First-principles data

r²SCAN predicts that rhombohedral Ag6InF12 (space group #148) has an average silver spin moment with its induced spin polarisation included of 0.50 μB. r2SCAN+rVV10 predicts that monoclinic C14H12CdO8S (space group #13) has an effective mass of electrons along the crystallographic b axis of 4.4 m_0, an effective mass of conduction electrons along a direction inclined 18° to the reciprocal lattice vector a* of 6.1 m_0 and a conduction-band effective mass at 18° from the c axis of 9.5 m_0. r²SCAN gives trigonal CaCd2As2 (space group #164) an energy spacing of the two uppermost valence bands of 0.00 eV. r2SCAN+rVV10 predicts that trigonal NaPbMgCl6 (space group #163) has a closest Mg–Cl contact distance of 2.50 Å, a closest Pb–Cl contact distance of 2.71 Å and a closest Na–Cl contact distance of 2.80 Å. r2SCAN+U predicts that monoclinic Cu2CoSiO5 (space group #12) has a B_0 of 126 GPa. r2SCAN+rVV10 gives triclinic CsCu2SnCl8 (space group #2) a ΔE_hull of 75 meV/atom, a cohesive energy per atom of 3.11 eV atom⁻¹, a crystallographic density D_x of 3.59 g/cm³ and an E_form (SOC) of -1.189 eV atom⁻¹. r²SCAN gives monoclinic Fe3Ni8 (space group #12) a magnetic moment per atom of 1.3 Bohr magnetons per atom. r²SCAN predicts that cubic ScNi4Bi (space group #216) has a bulk modulus of elasticity of 126 GPa.